| Compound | Symmetry | Case | Method | Remark | Result |
|---|---|---|---|---|---|
| elemental ruthenium | P63/mmc | randomly distributed substitutional Si on Ru sites, c = 6.2/100 per lattice site | r2SCAN on PBEsol geometries | - | N(EF) 0.77 states/(eV atom) |
| alpha-trisilicon tetranitride | P31c | Al in an interstitial position (Al_i) | r2SCAN with HSE06 band edges | a lower state may be missing; the guest may have taken a host atom's site; the host's gap may be too narrow | (2+/+) thermodynamic transition level above the valence band edge 2.40 eV; (2+/+) thermodynamic transition level below the conduction band edge 3.73 eV; (+/0) thermodynamic transition level above the valence band edge 3.38 eV; (+/0) thermodynamic transition level below the conduction band edge 2.75 eV; (0/−) thermodynamic transition level above the valence band edge 4.11 eV; (0/−) thermodynamic transition level below the conduction band edge 2.02 eV |
| Si-N bond scission by aqueous H3PO4 in Si(NH2)(OH)2-N(SiH3)2 (a model cluster for Si3N4) | - | 3 additional explicit H₂O, etchant at 1 mol L⁻¹, associative reaction path | ωB97M-V/C-PCM//B3LYP-D4 | this method missed its lab check | ΔG(separated reactants → reactant complex) at 25 °C -7.9 kJ/mol; activation free energy from the separated reactants to the first transition state (Si–O bond formation) at 25 °C 8.8 kJ/mol; Gibbs free energy of the first intermediate (adduct) relative to the separated reactants at 25 °C -19.6 kJ/mol; relative Gibbs energy of TS2 (hydrogen transfer, 25 °C, separated reactants as zero) 26.5 kJ/mol; relative Gibbs energy of the adduct INT2 (25 °C, separated reactants as zero) -7.3 kJ/mol; ΔG(separated reactants → Si-N cleavage TS3) at 25 °C 6.2 kJ/mol |
| gas-phase reaction CH3C(CH3)2CH3 → CH3C(CH3)CH3 + CH3 | - | - | rev-vdW-DF2//PBE0-D3(BJ) | - | reaction enthalpy ΔrH at T = 298 K 349.4 kJ/mol |
| diamond cubic elemental silicon | - | B-Zn pair (B_Si–Zn_Si), total magnetization (μB): 0 for q = -1, 1 for q = -2 | HSE06 | the pair isn't bound at some charges; such barriers missed their lab check, and real ones can be far lower | classical e⁻ capture barrier (CCD curve crossing, q_initial = -1) 0.00 eV; nonradiative electron capture barrier in the Marcus approximation, charge state -1 before capture 0.00 eV |
| gas-phase dissociative ionization e⁻ + V(NEtMe)4 → V(NEtMe)3 + NEtMe⁺ (rearranged) + 2 e⁻ | - | - | PBE0-D3(BJ)//ωB97X-D3(BJ) | not checked against measurements | thermodynamic energy threshold E_thr at 0 K 8.06 eV |
| electron-induced dipolar dissociation of gaseous AsHBr2 into Br⁻ and AsHBr⁺ | - | - | B2GP-PLYP-D3(BJ)//ωB97X-D3(BJ) | not checked against measurements | thermodynamic energy threshold E_thr at 0 K 8.04 eV |
| a-WO3 surface (4.1 OH nm⁻²) representing the native oxide of tungsten | - | inhibitor layer of ethanol (bound by EtOH + OH* → C2H5O* + H2O), 1.46 nm² periodic slab model | optB88-vdW//r2SCAN+rVV10 | r2SCAN+rVV10 missed its lab check on layers' densities and losses; another form might fill its gaps; one patch of a glass that a learned potential made; this layer may not form | saturation density of molecules, until sites are exhausted or further molecules bind over 0.5 eV more weakly than the first 3.4 molecules per nm² |
| amorphous Al2O3 with 7.2 OH/nm² | - | inhibitor layer of acetic acid (bound by AcOH + OH* → C2H3O2* + H2O), 1.11 nm² periodic slab model | HSE06-D3(BJ)//r2SCAN+rVV10 | r2SCAN+rVV10 missed its lab check on layers' densities and losses; one patch of a glass that a learned potential made; the slab has a lower form | reaction energy per newly adsorbed molecule as the surface density rises from 0 to 0.9 molecules/nm² -0.77 eV; reaction energy per newly adsorbed molecule as the surface density rises from 0.9 to 1.8 molecules/nm² -0.71 eV; reaction energy per newly adsorbed molecule as the surface density rises from 1.8 to 2.7 molecules/nm² -0.78 eV; reaction energy per newly adsorbed molecule as the surface density rises from 2.7 to 3.6 molecules/nm² -0.30 eV; reaction energy per newly adsorbed molecule as the surface density rises from 3.6 to 4.5 molecules/nm² 0.43 eV |
| wurtzite zinc monoxide | P63mc | substitutional Al impurity at the Zn site (Al_Zn) | HSE06 | a further charge may be stable; this method missed its lab check | q_max (stable charge states) 1 e; lowest stable charge state q 0.00 e |
| RP-type layered perovskite Ba4Hf3O10 | - | cell and ions fully relaxed at 0 GPa, I4/mmm, Ruddlesden-Popper prototype axes ordered a ≤ b | PBEsol | its symmetry isn't settled | unit-cell edge length a 4.158 Å; cell length b 4.158 Å; c 29.940 Å; volume per f.u. 258.77 Å3 |
| gas-phase dissociative ionization e⁻ + Ni(dmamp) → Ni + dmamp⁺ (rearranged) + 2 e⁻ | - | dmamp: 1-dimethylamino-2-methyl-2-propoxo | r2SCAN-D4//ωB97X-D3(BJ) | not checked against measurements; the double hybrid and the other functionals disagree; an electronic state is unsure | thermodynamic energy threshold E_thr at 0 K 8.56 eV |
| FeSi-type cobalt monosilicide | - | substitutional Ni impurity at the Co site (Ni_Co) | PBEsol | a doubtful electronic state; not checked against measurements | formation energy change ΔE_form for a -1.5% hydrostatic change in cell volume 14 meV; formation energy change ΔE_form for a +1.5% hydrostatic change in cell volume -14 meV; formation energy shift under -2% in-plane biaxial strain on (001) 23 meV; formation energy shift under +2% in-plane biaxial strain on (001) -21 meV; ΔE^f (σ ∥ [100], ε = -1%) 4 meV; ΔE^f (σ ∥ [100], ε = +1%) -4 meV |
| sinoite (disilicon dinitride oxide) | - | substitutional Nb impurity at the Si site (Nb_Si) | r2SCAN | the spin is unsure | unpaired-electron count n_unp at a net charge of +1 0.0; unpaired-electron count n_unp at a net charge of 0 1; unpaired-electron count n_unp at a net charge of -1 2; unpaired-electron count n_unp at a net charge of -2 1; Nb local moment for q = 0 (PAW sphere) 0.75 μ_B; Nb local moment for q = -1 (PAW sphere) 1.44 μ_B |
| charge-compensated La/Ge co-doped polar orthorhombic Hf0.5Zr0.5O2 (Pca2_1) with La on 12.5% and Ge on 6.25% of cation sites and vacancies on 3.12% of O sites | - | σ = 0, single SQS configuration, Hf13Zr13La4Ge2O62 | r2SCAN+rVV10 | not checked against measurements | theoretical E_gap (counting any defect levels) 4.19 eV |
| reaction [Sb(H3SiO4)(OH)2(H2O)](aq) ⇌ [Sb(H2SiO4)(OH)2(H2O)]⁻(aq) + H⁺(aq) | - | ligand, in any protonation state: silicate | ωB97M-V/SMD//B3LYP-D4 with 12 explicit outer waters | this method missed its lab check; the method's mean absolute error on like measurements is 1.6 log units | dissociation constant (pKa, 25 °C) 7.5; ΔG° of reaction at 25 °C 42.9 kJ/mol |
| intermediate of the gas-phase ligand exchange Cu(P(CH3)3)(acac) + AlH3 → CuH(P(CH3)3) + AlH2(acac) | - | singlet, with both the old and the new bonds; acac: acetylacetonate | r2SCAN-D4//ωB97X-D3(BJ) | not checked against measurements | relative enthalpy at 298 K (vs. separated reactants) -166.2 kJ/mol |
| H at the Σ5 (210)[001] symmetric tilt grain boundary in fcc Cu | - | interstitial impurity, 7.0 impurity atoms per nm² | LAK + Landauer transport | the same calculation in r2SCAN missed its lab check on pure metals' clean boundaries | solute-induced increase in specific grain boundary resistance 0.163 fΩ m²; area-specific resistance 0.309 fΩ m²; 1 − T̄ (T̄ = mean electron transmission probability) 26.3 %; specific Landauer conductance (per unit area) 0.8504 ×10¹⁵ S/m² |
| Se vacancy in freestanding monolayer 1T-HfSe2 | - | - | rev-vdW-DF2 | a shallow level, mostly set by the cell's size; depends on the cell's size; such values missed their lab check | (2+/+) thermodynamic transition level above the valence band edge 0.09 eV; (2+/+) thermodynamic transition level below the conduction band edge 0.48 eV; defect level ε(+2/+1) with respect to the vacuum level -5.61 eV; (+/0) thermodynamic transition level above the valence band edge 0.38 eV; (+/0) thermodynamic transition level below the conduction band edge 0.18 eV; defect level ε(+1/0) with respect to the vacuum level -5.31 eV |
| gaseous Zr(OMe)3(SMe) | - | name: (methanethiolato)trimethoxozirconium | ωB97M-V//ωB97X-D3(BJ) | not checked against measurements; the ion is at best metastable; a dipole-bound anion wouldn't show in this basis | adiabatic electron affinity (EA_a) -0.10 eV |
| Al,Ce-codoped t-Hf0.5Zr0.5O2 (P42/nmc) with 6.25% Al and 3.12% Ce on the cation sublattice and 1.56% of O sites vacant for charge compensation | - | σ = 0, single SQS configuration, Zr15Hf14Al2CeO63 | HSE06 on r2SCAN+rVV10 geometries | the same calculation in r2SCAN+rVV10 missed its lab check; the tetragonal cell is distorted, and is tetragonal only on average | E − E_Pca2_1 -24.1 meV per formula unit |
| InGaZnO4 (amorphous, quench rate = 3 K/ps) | - | O atom (bonded to 1 In, 1 Ga and 2 Zn; 2.86 Å from the defect) at interstitial H (charge -1; as H on metal; nearest metals Ga at 1.6 Å, Zn at 2.0 Å, Zn at 2.4 Å, Ga at 3.1 Å and Zn at 3.1 Å) | HSE06 on r2SCAN geometries | such values missed their lab check; a learned potential made the glass; usually not the lowest form at this charge | NQCC C_Q for ¹⁷O -2.64 MHz |
| α-quartz SiO2 | P3221 | interstitial Na, net spin 1 μB at charge 0 and 0 μB at charge -1, in a metastable form at charge 0 | DD-r2SCAN | one charge is never the lowest (negative U); such values missed their lab check | E_rel (q = 0, from the q = -1 geometry) 3.03 eV; mean number of phonons emitted (Huang–Rhys factor) on relaxing in charge state 0 from the charge -1 geometry 130; effective vibrational energy ħΩ of the charge 0 state along the 0/-1 configuration coordinate 21 meV; E_rel (q = -1, from the q = 0 geometry) 2.46 eV; mean number of phonons emitted (Huang–Rhys factor) on relaxing in charge state -1 from the charge 0 geometry 78; effective vibrational energy ħΩ of the charge -1 state along the 0/-1 configuration coordinate 28 meV |
| Si–Si bond rupture in aqueous medium with OH⁻ as the etching species (silicon represented by the cluster Si(SiH3)2(OH)–SiH3) | - | 1 further explicit water, etchant at 1 mol/L, associative path | ωB97M-V/SMD//B3LYP-D4 | this method missed its lab check; the change with temperature is unreliable; with so few waters the separated reactants lie too high, so the etchant seems too reactive | largest free energy barrier at 80 °C measured from the reactants or any preceding minimum 57.4 kJ/mol; per-bond log10 TST rate (rate in s⁻¹) for 1 M etchant at T = 80 °C 4.4 |